Relaxed structures from a DFT study of these cases:
- an N vacancy with added H near the interface of Al2O3 on GaN(0001)
- an N vacancy near the interface of Al2O3 on GaN(0001)

They can include metastable forms and reference structures, such as a clean host or a free molecule. Learned potentials proposed many of the starting structures, and made any amorphous part.

A periodic cell (Al52Ga75H5N74O79, charge +1, net moment 1 μB), relaxed in r2SCAN:
285
Lattice="11.4785 0 0 -0.4415 11.47 0 -0.3313 -0.3754 23.6772" pbc="T T T"
N 7.879 5.482 0.04
N 8.76 2.444 0.112
N 2.543 3.981 0.071
N 10.969 4.771 0.127
N 0.806 10.057 0.055
N 6.558 0.157 0.23
N 0.343 1.663 0.187
N 4.771 6.246 0.151
N 6.979 8.541 0.15
N 3.922 9.349 0.182
N 1.701 7.041 0.262
N 10.065 7.819 0.314
N 9.167 10.877 0.288
Ga 5.174 1.462 0.66
Ga 2.171 2.159 0.666
Ga 7.373 3.72 0.665
Ga 4.341 4.446 0.714
Ga 2.557 10.602 0.738
Ga 10.492 2.994 0.768
Ga 1.244 5.217 0.782
Ga 9.589 5.987 0.804
Ga 6.575 6.736 0.758
Ga 3.509 7.554 0.783
Ga 5.685 9.815 0.818
Ga 10.978 11.313 0.802
Ga 8.315 0.721 0.85
Ga 0.362 8.329 0.855
Ga 8.695 9.074 0.884
N 2.127 2.146 2.637
N 5.196 1.416 2.657
N 10.529 2.965 2.73
N 7.419 3.711 2.67
N 4.348 4.463 2.677
N 6.553 6.773 2.722
N 3.483 7.539 2.733
N 2.542 10.583 2.709
N 8.302 0.686 2.782
N 1.267 5.222 2.752
N 9.629 6 2.76
N 0.39 8.268 2.827
N 8.732 9.082 2.808
N 5.658 9.842 2.759
N 10.968 11.342 2.752
Ga 3.447 0.893 3.328
Ga 0.37 1.674 3.349
Ga 5.669 3.184 3.316
Ga 2.603 3.907 3.26
Ga 7.852 5.48 3.349
Ga 4.797 6.237 3.328
Ga 6.522 0.171 3.364
Ga 8.751 2.477 3.373
Ga 10.964 4.745 3.39
Ga 1.753 6.987 3.365
Ga 10.052 7.789 3.396
Ga 6.962 8.555 3.397
Ga 3.884 9.338 3.356
Ga 0.804 10.076 3.418
Ga 9.184 10.874 3.401
N 2.698 3.779 5.213
N 6.522 0.163 5.316
N 3.438 0.857 5.293
N 0.356 1.685 5.314
N 8.779 2.485 5.333
N 5.669 3.185 5.281
N 10.969 4.82 5.348
N 7.819 5.501 5.304
N 4.771 6.247 5.286
N 9.956 7.833 5.342
N 6.927 8.582 5.341
N 3.833 9.3 5.313
N 0.758 10.058 5.371
N 9.171 10.888 5.351
H 1.924 4.368 5.502
Ga 5.189 1.418 5.946
Ga 4.376 4.465 5.922
Ga 3.44 7.501 5.911
Ga 11.366 -0.082 6.006
Ga 8.289 0.697 5.968
Ga 2.121 2.083 5.982
Ga 10.553 2.999 5.991
Ga 7.417 3.719 5.956
Ga 9.535 6.041 5.974
Ga 6.524 6.792 5.954
Ga 8.675 9.125 5.99
Ga 5.609 9.859 5.961
Ga 2.529 10.575 5.991
Ga 0.883 5.975 6.109
Ga 0.18 8.367 6.099
N 8.277 0.685 7.919
N 5.159 1.456 7.89
N 2.082 2.213 7.924
N 10.513 2.983 7.944
N 7.397 3.748 7.903
N 4.298 4.518 7.851
N 1.189 5.344 7.947
N 9.575 6.045 7.923
N 6.513 6.824 7.894
N 3.379 7.578 7.863
N 8.729 9.112 7.937
N 5.604 9.89 7.904
N 2.507 10.64 7.933
N -0.099 -0.068 7.956
N 0.293 8.374 8.037
Ga 8.727 2.467 8.547
Ga 5.618 3.236 8.509
Ga 2.54 4.013 8.496
Ga 4.739 6.308 8.483
Ga 6.946 8.628 8.531
Ga 3.839 9.375 8.539
Ga 6.495 0.213 8.562
Ga 3.414 0.945 8.592
Ga 0.331 1.693 8.638
Ga 10.876 4.776 8.593
Ga 7.811 5.535 8.572
Ga 1.652 7.119 8.647
Ga 10.009 7.809 8.636
Ga 9.171 10.898 8.6
Ga 0.765 10.139 8.663
N 5.611 3.266 10.431
N 4.755 6.339 10.402
N 6.466 0.266 10.507
N 3.382 0.941 10.539
N 8.726 2.469 10.481
N 2.573 4 10.464
N 7.792 5.546 10.528
N 6.965 8.681 10.457
N 3.833 9.386 10.476
N 9.198 10.903 10.543
N 0.326 1.654 10.625
N 10.858 4.766 10.557
N 1.68 7.059 10.597
N 10.04 7.769 10.573
N 0.782 10.048 10.61
Ga 1.208 5.234 11.012
Ga 7.373 3.731 11.056
Ga 4.353 4.572 11.061
Ga 6.488 6.882 11.081
Ga 3.479 7.607 11.111
Ga 8.744 9.131 11.123
Ga 5.611 9.939 11.07
Ga 8.258 0.689 11.188
Ga 5.124 1.537 11.182
Ga 2.105 2.236 11.188
Ga 10.46 2.947 11.152
Ga 2.525 10.628 11.222
Ga -0.091 -0.175 11.329
Ga 9.512 6.032 11.296
Ga 0.312 8.264 11.286
H 8.282 0.635 12.72
O 1.099 5.043 12.837
O 6.579 7.396 12.842
O 7.308 3.374 12.875
O 4.767 4.793 12.899
O 3.883 7.52 12.9
O 9.061 8.977 12.944
O 5.318 10.01 12.882
O 4.754 1.965 12.956
O 1.836 2.47 13.022
O 10.393 3.016 13.082
O 9.026 6.136 13.146
O -0.263 10.721 13.115
O 2.549 10.834 13.096
O 0.213 7.862 13.177
Al 5.603 3.327 13.749
Al 8.135 7.677 13.681
Al 0.517 3.598 13.794
Al 5.294 8.398 13.819
Al 8.723 2.91 13.893
Al 4.032 6.072 13.921
Al 0.839 6.389 13.949
Al 4.152 10.91 13.957
Al 10.562 9.208 14.096
Al 1.132 11.135 14.322
Al 2.874 2.4 14.487
O 8.663 1.336 14.755
O -0.281 5.236 14.835
O 2.432 6.201 14.759
Al 9.346 5.74 14.926
O 6.963 8.629 14.865
O 5.548 0.481 15.009
O 4.127 3.62 14.989
O 4.253 9.432 14.983
O 5.082 6.862 15.07
O 9.645 7.631 15.112
O 3.069 0.742 15.2
O 0.434 0.782 15.197
O 6.657 2.984 15.225
O 8.975 4.025 15.188
O 0.712 9.616 15.239
O 9.446 10.256 15.239
O 1.386 3.14 15.34
Al 10.157 0.514 15.382
Al 7.034 1.181 15.594
O 7.533 5.951 15.661
Al 7.961 9.648 15.954
Al 6.501 7.323 16.137
Al 7.461 4.228 16.291
Al 4.512 0.85 16.499
Al 2.438 6.506 16.505
Al 0.648 1.999 16.637
Al -0.138 5.097 16.641
O 7.255 11.101 16.566
Al 4.341 3.971 16.723
Al 4.082 9.17 16.673
O 10.337 1.486 16.837
O 0.749 6.557 16.87
O 2.61 8.223 16.853
Al 0.977 9.065 16.892
O 9.741 5.831 16.97
Al 9.617 7.616 17.033
O 7.969 8.279 17.096
O 6.155 1.453 17.211
O 3.816 2.373 17.272
O 5.92 4.53 17.369
O 3.221 5.218 17.419
O 5.334 8.059 17.36
O 10.764 8.906 17.443
O 0.057 3.592 17.51
O 3.988 10.765 17.468
O 8.505 3.826 17.776
Al 9.536 2.452 18.038
Al 7.14 0.37 18.084
O 1.525 1.403 18.129
O 1.559 9.844 18.475
Al 9.067 5.363 18.703
O 8.494 1.177 18.768
Al 3.293 2.31 18.958
O 9.7 7.22 19.016
Al 5.08 7.674 19.072
Al 10.28 9.309 19.122
Al 1.541 -0.029 19.203
Al 5.897 4.628 19.197
O 5.913 10.79 19.258
O -0.621 11.027 19.307
Al 0.318 3.47 19.38
O 2.148 3.673 19.373
Al 2.928 5.321 19.375
O 4.653 6.006 19.433
O 3.754 8.809 19.437
O 8.694 10.122 19.376
Al 4.1 10.65 19.364
O 10.563 2.204 19.494
O 10.708 4.958 19.467
O 1.67 6.639 19.455
O 3.397 0.596 19.607
Al 9.872 0.501 19.684
O 4.818 3.256 19.667
O 7.54 5.205 19.71
Al 1.948 8.443 19.653
Al -0.194 6.667 19.829
O 6.512 8.087 19.942
Al 7.122 9.683 19.869
O 0.118 8.504 20.091
O 1.587 -0.298 21.146
O 6.75 2.066 21.338
O 0.541 3.607 21.315
O 3.046 5.136 21.306
O 3.993 10.615 21.326
O 9.345 0.625 21.421
Al 5.255 2.918 21.537
O 5.819 4.752 21.531
O 2.048 8.633 21.479
O 3.42 2.272 21.559
O 8.972 3.847 21.585
Al 7.614 5.12 21.643
O 10.802 6.313 21.576
O 7.249 9.753 21.642
Al 3.175 0.444 21.667
O 8.038 6.91 21.738
O 4.846 7.633 21.744
Al 2.246 3.629 21.845
O 10.038 9.252 21.761
Al 0.484 9.574 21.77
Al 8.362 2.122 21.897
Al 10.618 4.509 21.91
Al 6.647 8.06 21.885
Al 4.494 5.885 21.96
Al 3.679 8.993 21.999
Al 8.775 10.47 22.142
Al 9.644 7.517 22.158
H -0.031 1.261 22.843
H 6.267 -0.248 22.885
H 1.348 6.701 22.919
N 3.109 0.482 23.644
N 5.284 2.839 23.639

A periodic cell (Al52Ga75H5N74O79, charge +1, net moment 1 μB), relaxed in r2SCAN:
285
Lattice="11.4785 0 0 -0.4415 11.47 0 -0.3313 -0.3754 23.6772" pbc="T T T"
N 7.863 5.518 0.044
N 0.797 10.117 0.035
N 8.74 2.48 0.108
N 2.52 4.041 0.098
N 10.96 4.815 0.137
N 6.541 0.198 0.225
N 0.339 1.723 0.177
N 4.752 6.286 0.169
N 6.971 8.573 0.153
N 3.915 9.393 0.178
N 1.688 7.092 0.264
N 10.052 7.853 0.298
N 9.152 10.908 0.278
Ga 5.162 1.51 0.665
Ga 2.158 2.225 0.7
Ga 7.353 3.758 0.668
Ga 2.557 10.66 0.717
Ga 8.301 0.754 0.842
Ga 10.472 3.034 0.76
Ga 4.312 4.492 0.753
Ga 1.223 5.279 0.819
Ga 9.574 6.024 0.803
Ga 6.559 6.771 0.768
Ga 3.494 7.605 0.791
Ga 0.343 8.39 0.819
Ga 5.681 9.853 0.813
Ga 10.96 11.375 0.766
Ga 8.691 9.104 0.884
N 5.191 1.47 2.66
N 2.107 2.248 2.68
N 10.497 3.001 2.713
N 7.392 3.747 2.675
N 4.297 4.518 2.724
N 6.531 6.81 2.734
N 3.463 7.608 2.742
N 2.561 10.668 2.684
N 10.946 11.423 2.71
N 8.292 0.71 2.772
N 1.224 5.338 2.799
N 9.609 6.036 2.757
N 0.361 8.383 2.779
N 8.741 9.105 2.815
N 5.668 9.88 2.755
Ga 3.438 0.983 3.33
Ga 5.636 3.241 3.331
Ga 4.767 6.295 3.348
Ga 3.889 9.408 3.347
Ga 0.807 10.189 3.321
Ga 6.513 0.211 3.359
Ga 0.346 1.737 3.35
Ga 8.721 2.502 3.365
Ga 2.539 4.019 3.376
Ga 10.926 4.766 3.392
Ga 7.832 5.513 3.352
Ga 1.708 7.135 3.366
Ga 10.07 7.814 3.391
Ga 6.97 8.587 3.403
Ga 9.185 10.905 3.386
N 6.51 0.19 5.311
N 3.43 0.986 5.293
N 0.335 1.738 5.313
N 8.704 2.454 5.324
N 5.616 3.248 5.295
N 2.5 4.029 5.344
N 10.862 4.691 5.34
N 7.799 5.511 5.307
N 4.712 6.316 5.307
N 10.12 7.753 5.343
N 7.002 8.588 5.349
N 3.885 9.401 5.303
N 0.83 10.349 5.258
N 9.193 10.878 5.34
H 0.512 9.448 5.595
Ga 4.29 4.517 5.944
Ga 3.422 7.631 5.917
Ga 11.35 0.002 6.004
Ga 8.274 0.667 5.963
Ga 5.191 1.468 5.952
Ga 2.093 2.214 5.986
Ga 10.454 2.931 5.997
Ga 7.379 3.728 5.959
Ga 9.543 5.973 5.974
Ga 6.511 6.809 5.954
Ga 8.805 9.077 5.982
Ga 5.669 9.877 5.959
Ga 2.602 10.69 5.976
Ga 1.114 5.143 6.1
Ga 0.446 7.53 6.08
N -0.075 -0.12 7.941
N 8.288 0.642 7.914
N 5.171 1.434 7.896
N 2.092 2.171 7.941
N 7.408 3.719 7.907
N 4.304 4.492 7.881
N 9.595 5.987 7.923
N 6.531 6.799 7.892
N 3.398 7.546 7.864
N 0.374 8.229 7.911
N 8.779 9.063 7.923
N 5.631 9.86 7.9
N 2.536 10.609 7.906
N 10.504 2.916 7.955
N 1.206 5.182 8.059
Ga 5.631 3.216 8.516
Ga 4.761 6.282 8.487
Ga 6.981 8.6 8.517
Ga 3.861 9.341 8.533
Ga 6.505 0.184 8.562
Ga 3.422 0.909 8.594
Ga 8.722 2.422 8.559
Ga 2.586 3.926 8.592
Ga 10.869 4.704 8.632
Ga 7.825 5.508 8.572
Ga 1.693 6.997 8.641
Ga 10.064 7.754 8.592
Ga 0.792 10.038 8.57
Ga 9.192 10.857 8.584
Ga 0.347 1.644 8.651
N 5.629 3.237 10.437
N 4.774 6.307 10.406
N 6.988 8.65 10.444
N 6.481 0.232 10.503
N 3.398 0.901 10.541
N 8.734 2.426 10.492
N 2.608 3.943 10.539
N 7.807 5.517 10.528
N 10.072 7.729 10.538
N 3.85 9.349 10.467
N 0.798 9.985 10.543
N 9.215 10.866 10.522
N 0.345 1.612 10.636
N 10.863 4.716 10.589
N 1.702 6.997 10.592
Ga 1.221 5.179 11.028
Ga 7.39 3.7 11.061
Ga 4.382 4.542 11.087
Ga 6.505 6.857 11.078
Ga 3.493 7.57 11.106
Ga 8.772 9.09 11.094
Ga 5.628 9.906 11.064
Ga 8.274 0.641 11.19
Ga 5.144 1.504 11.178
Ga 2.125 2.181 11.23
Ga 10.467 2.896 11.17
Ga 2.532 10.585 11.2
Ga 9.526 6.002 11.296
Ga 0.337 8.216 11.264
Ga -0.509 11.241 11.29
H 8.302 0.565 12.721
O 6.578 7.388 12.835
O 4.78 1.938 12.946
O 7.317 3.357 12.88
O 4.788 4.783 12.918
O 1.109 5.012 12.855
O 3.881 7.502 12.899
O 9.076 8.95 12.918
O 5.319 9.996 12.873
O 1.827 2.433 13.058
O 10.393 2.99 13.098
O 9.026 6.125 13.143
O -0.243 10.69 13.081
O 2.55 10.826 13.079
O 0.225 7.84 13.162
Al 8.134 7.67 13.67
Al 5.605 3.307 13.751
Al 0.507 3.579 13.809
Al 5.29 8.388 13.815
Al 8.724 2.905 13.902
Al 4.033 6.061 13.931
Al 0.843 6.371 13.948
Al 4.155 10.906 13.943
Al 10.568 9.192 14.076
Al 1.129 11.133 14.299
Al 2.848 2.396 14.532
O 8.654 1.33 14.753
O -0.289 5.231 14.837
O 2.431 6.198 14.77
Al 9.341 5.739 14.924
O 6.963 8.627 14.854
O 5.543 0.473 15.01
O 4.118 3.606 14.991
O 4.245 9.429 14.975
O 5.083 6.863 15.071
O 9.653 7.628 15.103
O 3.058 0.733 15.207
O 0.42 0.78 15.173
O 6.654 2.983 15.23
O 8.978 4.021 15.196
O 0.711 9.621 15.228
O 9.44 10.246 15.211
Al 10.146 0.502 15.372
O 1.366 3.142 15.37
Al 7.028 1.176 15.595
O 7.531 5.95 15.652
Al 7.958 9.648 15.943
Al 6.502 7.325 16.133
Al 7.46 4.229 16.295
Al 4.507 0.846 16.5
Al 2.423 6.503 16.516
Al 0.625 1.978 16.638
Al -0.159 5.076 16.642
O 7.259 11.102 16.566
Al 4.343 3.974 16.722
Al 4.071 9.171 16.666
O 10.329 1.447 16.843
O 0.745 6.511 16.904
O 2.589 8.227 16.856
Al 0.978 9.109 16.89
O 9.729 5.837 16.967
Al 9.623 7.622 17.024
O 7.971 8.28 17.084
O 6.148 1.449 17.209
O 3.813 2.376 17.27
O 5.919 4.538 17.366
O 3.229 5.223 17.42
O 5.329 8.069 17.355
O 10.768 8.917 17.436
O -0.017 3.563 17.515
O 3.977 10.765 17.466
O 8.501 3.833 17.781
Al 9.565 2.474 18.027
Al 7.149 0.383 18.084
O 1.517 1.407 18.119
O 1.557 9.87 18.476
Al 9.058 5.374 18.701
O 8.495 1.205 18.762
Al 3.281 2.334 18.953
O 9.698 7.24 19.009
Al 5.071 7.693 19.068
Al 10.268 9.319 19.116
Al 1.53 -0.008 19.208
Al 5.888 4.653 19.192
O 5.906 10.812 19.257
O -0.632 11.036 19.31
Al 0.305 3.487 19.394
O 2.126 3.693 19.353
Al 2.926 5.334 19.375
O 4.646 6.028 19.429
O 3.749 8.831 19.442
O 8.68 10.137 19.365
Al 4.092 10.675 19.362
O 10.565 2.212 19.51
O 10.704 4.976 19.462
O 1.673 6.659 19.462
O 3.393 0.626 19.608
Al 9.861 0.518 19.682
O 4.797 3.291 19.666
O 7.53 5.223 19.709
Al 1.943 8.462 19.652
Al -0.195 6.684 19.82
O 6.5 8.105 19.941
Al 7.109 9.701 19.866
O 0.113 8.523 20.084
O 1.578 -0.26 21.14
O 6.726 2.109 21.348
O 0.534 3.639 21.325
O 3.039 5.158 21.31
O 3.98 10.65 21.329
O 9.319 0.648 21.416
Al 5.231 2.962 21.544
O 5.804 4.788 21.538
O 2.038 8.668 21.476
O 3.401 2.315 21.566
O 8.964 3.878 21.59
Al 7.601 5.147 21.644
O 10.793 6.34 21.568
O 7.234 9.774 21.638
Al 3.164 0.486 21.667
O 8.025 6.935 21.733
O 10.025 9.28 21.748
O 4.834 7.66 21.751
Al 0.474 9.61 21.755
Al 8.345 2.152 21.893
Al 2.231 3.668 21.876
Al 10.61 4.542 21.921
Al 6.634 8.083 21.886
Al 4.478 5.914 21.976
Al 3.669 9.026 21.994
Al 9.631 7.544 22.143
Al 8.758 10.494 22.134
H -0.006 1.339 22.833
H 6.243 -0.204 22.881
H 1.343 6.73 22.92
N 3.092 0.546 23.649
N 5.258 2.892 23.655

A periodic cell (Al52Ga75H5N74O79, charge +1, net moment 1 μB), relaxed in r2SCAN:
285
Lattice="11.4785 0 0 -0.4415 11.47 0 -0.3313 -0.3754 23.6772" pbc="T T T"
N 2.535 3.946 0.004
N 10.896 4.742 0.047
N 8.708 2.43 0.101
N 7.839 5.484 0.05
N 0.793 10.034 0.081
N 6.522 0.144 0.231
N 0.323 1.653 0.172
N 4.715 6.257 0.218
N 6.961 8.533 0.168
N 3.885 9.313 0.231
N 1.663 7 0.294
N 10.06 7.815 0.342
N 9.142 10.868 0.291
Ga 1.186 5.138 0.634
Ga 5.151 1.464 0.664
Ga 2.151 2.154 0.662
Ga 10.447 2.972 0.73
Ga 7.337 3.722 0.669
Ga 4.292 4.441 0.735
Ga 8.282 0.707 0.845
Ga 9.563 5.978 0.788
Ga 6.537 6.735 0.788
Ga 5.661 9.803 0.828
Ga 2.541 10.602 0.755
Ga 10.956 11.305 0.791
Ga 3.429 7.536 0.901
Ga 0.364 8.304 0.916
Ga 8.681 9.065 0.901
N 2.106 2.154 2.643
N 1.147 4.99 2.574
N 5.183 1.44 2.662
N 10.466 2.932 2.689
N 7.386 3.727 2.674
N 4.293 4.487 2.707
N 9.601 6.011 2.748
N 2.543 10.616 2.723
N 10.938 11.368 2.735
N 8.278 0.677 2.774
H 1.394 5.959 2.75
N 6.505 6.786 2.752
N 8.731 9.076 2.828
N 5.66 9.854 2.767
N 3.378 7.562 2.874
N 0.397 8.304 2.889
Ga 3.436 0.929 3.337
Ga 0.339 1.692 3.337
Ga 5.635 3.215 3.326
Ga 2.569 3.9 3.327
Ga 6.505 0.189 3.368
Ga 8.703 2.467 3.361
Ga 10.867 4.695 3.354
Ga 7.823 5.497 3.357
Ga 4.739 6.267 3.376
Ga 10.066 7.788 3.407
Ga 6.958 8.563 3.414
Ga 3.895 9.388 3.381
Ga 0.788 10.153 3.407
Ga 9.169 10.879 3.401
Ga 1.758 7.406 4.033
N 6.529 0.218 5.318
N 3.431 0.967 5.299
N 0.34 1.723 5.301
N 8.731 2.483 5.32
N 5.64 3.252 5.289
N 2.55 3.971 5.281
N 10.903 4.743 5.303
N 7.843 5.538 5.312
N 4.732 6.322 5.333
N 3.917 9.448 5.336
N 10.095 7.821 5.362
N 6.977 8.603 5.359
N 0.785 10.199 5.356
N 9.183 10.897 5.352
Ga 4.308 4.514 5.927
Ga 1.206 5.239 5.859
Ga 11.367 -0.025 6.007
Ga 8.29 0.704 5.972
Ga 5.191 1.476 5.951
Ga 2.096 2.204 5.973
Ga 10.491 2.967 5.977
Ga 7.403 3.754 5.953
Ga 9.607 6.034 5.97
Ga 6.535 6.813 5.964
Ga 3.515 7.688 5.987
Ga 0.305 8.473 6.037
Ga 8.747 9.114 5.99
Ga 5.682 9.921 5.982
Ga 2.56 10.681 5.991
N 8.296 0.687 7.922
N 5.176 1.469 7.895
N 2.091 2.22 7.927
N 10.519 2.97 7.931
N 7.413 3.756 7.901
N 4.313 4.528 7.863
N 1.22 5.301 7.857
N 9.605 6.038 7.912
N 6.542 6.832 7.901
N 3.425 7.602 7.895
N 0.354 8.339 7.942
N 8.77 9.108 7.933
N 5.642 9.904 7.921
N 2.535 10.654 7.931
N -0.078 -0.075 7.956
Ga 8.738 2.472 8.549
Ga 5.634 3.249 8.51
Ga 2.563 4.007 8.512
Ga 4.773 6.309 8.49
Ga 6.982 8.633 8.534
Ga 6.515 0.23 8.573
Ga 3.426 0.96 8.59
Ga 0.344 1.69 8.637
Ga 10.912 4.769 8.555
Ga 7.842 5.539 8.566
Ga 1.678 7.067 8.565
Ga 10.058 7.798 8.595
Ga 3.87 9.402 8.557
Ga 0.796 10.122 8.635
Ga 9.193 10.899 8.599
N 5.628 3.267 10.434
N 4.78 6.337 10.406
N 6.486 0.271 10.515
N 3.397 0.939 10.537
N 8.741 2.47 10.481
N 2.594 3.997 10.473
N 10.883 4.759 10.529
N 7.816 5.546 10.522
N 1.699 7.042 10.538
N 10.071 7.767 10.538
N 6.991 8.681 10.459
N 3.855 9.393 10.484
N 9.218 10.901 10.541
N 0.341 1.648 10.622
N 0.799 10.034 10.585
Ga 1.224 5.231 11.001
Ga 10.477 2.947 11.144
Ga 7.39 3.732 11.057
Ga 4.372 4.571 11.063
Ga 6.513 6.882 11.078
Ga 3.491 7.604 11.087
Ga 8.776 9.124 11.109
Ga 5.637 9.941 11.073
Ga 8.281 0.69 11.191
Ga 5.139 1.536 11.18
Ga 2.118 2.231 11.183
Ga 2.537 10.626 11.219
Ga 9.54 6.03 11.275
Ga 0.34 8.247 11.257
Ga -0.51 11.286 11.322
H 8.317 0.637 12.723
O 1.097 5.038 12.825
O 6.592 7.39 12.841
O 7.313 3.363 12.874
O 4.776 4.783 12.906
O 3.894 7.524 12.882
O 9.084 8.966 12.932
O 5.338 10.017 12.882
O 4.756 1.95 12.956
O 1.841 2.461 13.013
O 10.401 3.014 13.078
O 9.048 6.131 13.132
O 0.229 7.851 13.15
O -0.244 10.719 13.113
O 2.554 10.822 13.094
Al 8.153 7.673 13.674
Al 5.605 3.312 13.751
Al 0.527 3.591 13.786
Al 5.308 8.404 13.811
Al 8.73 2.902 13.89
Al 4.049 6.079 13.903
Al 0.85 6.386 13.936
Al 4.16 10.913 13.952
Al 10.577 9.205 14.088
Al 1.141 11.108 14.34
Al 2.88 2.375 14.472
O 2.449 6.186 14.737
O 8.668 1.33 14.759
O -0.264 5.236 14.837
Al 9.358 5.732 14.915
O 6.973 8.627 14.856
O 5.552 0.481 15.012
O 4.131 3.583 14.99
O 4.267 9.434 14.975
O 5.086 6.864 15.066
O 9.639 7.621 15.107
O 3.077 0.72 15.196
O 0.451 0.753 15.236
O 6.663 2.975 15.221
O 8.973 4.026 15.18
O 0.706 9.569 15.232
O 9.451 10.26 15.234
O 1.394 3.121 15.325
Al 10.169 0.52 15.392
Al 7.038 1.176 15.595
O 7.541 5.953 15.671
Al 7.968 9.646 15.945
Al 6.505 7.327 16.132
Al 7.453 4.229 16.279
Al 4.511 0.843 16.502
Al 2.47 6.513 16.474
Al 0.659 2.023 16.646
Al -0.102 5.148 16.64
O 7.25 11.091 16.564
Al 4.315 3.95 16.72
Al 4.099 9.176 16.665
O 10.337 1.559 16.814
O 0.756 6.662 16.791
O 2.649 8.215 16.841
Al 0.959 8.946 16.874
O 9.763 5.823 16.979
Al 9.595 7.605 17.034
O 7.959 8.281 17.093
O 6.153 1.449 17.213
O 3.802 2.355 17.288
O 5.897 4.521 17.348
O 3.178 5.195 17.405
O 5.344 8.063 17.36
O 10.735 8.893 17.442
O 0.15 3.66 17.519
O 3.995 10.76 17.473
O 8.484 3.83 17.776
Al 9.476 2.433 18.041
Al 7.114 0.34 18.081
O 1.509 1.412 18.156
O 1.531 9.798 18.46
Al 9.046 5.356 18.714
O 8.474 1.145 18.762
Al 3.296 2.29 18.983
O 9.677 7.193 19.019
Al 5.067 7.664 19.065
Al 10.278 9.315 19.116
Al 1.538 -0.058 19.186
Al 5.874 4.629 19.171
O 5.903 10.764 19.267
O -0.632 11.03 19.294
Al 0.314 3.452 19.368
O 2.157 3.658 19.426
Al 2.913 5.321 19.377
O 4.63 5.997 19.396
O 1.629 6.621 19.436
O 3.734 8.786 19.437
O 8.688 10.106 19.395
Al 4.091 10.618 19.375
O 10.533 2.205 19.467
O 10.666 4.928 19.524
O 3.387 0.557 19.602
Al 9.86 0.494 19.689
O 4.816 3.255 19.665
O 7.501 5.208 19.707
Al 1.926 8.426 19.659
Al -0.229 6.661 19.851
Al 7.113 9.661 19.879
O 6.488 8.07 19.958
O 0.093 8.495 20.1
O 1.575 -0.332 21.145
O 6.697 2.025 21.34
O 0.511 3.572 21.299
O 3.028 5.146 21.31
O 3.969 10.574 21.347
O 9.32 0.619 21.419
O 3.414 2.241 21.524
Al 5.228 2.915 21.539
O 2.026 8.593 21.493
O 8.9 3.827 21.554
O 5.776 4.757 21.564
Al 7.57 5.122 21.649
O 10.78 6.312 21.587
Al 3.16 0.414 21.67
O 7.233 9.738 21.651
Al 2.233 3.604 21.776
Al 10.56 4.488 21.823
O 8.025 6.905 21.754
O 4.825 7.615 21.771
O 10.027 9.246 21.784
Al 0.468 9.55 21.79
Al 8.31 2.105 21.891
Al 6.626 8.048 21.901
Al 4.453 5.88 22.027
Al 3.647 8.959 22.041
Al 8.757 10.461 22.145
Al 9.632 7.513 22.186
H -0.032 1.255 22.827
H 6.227 -0.26 22.886
H 1.348 6.726 22.955
N 3.089 0.473 23.645
N 5.247 2.844 23.65
